With rev-vdW-DF2, we obtain for SiGeCl4 in Pmn21 an E_mix (ref. SiCl₂ and GeCl₂, both Pnma) of 4.912 meV per atom.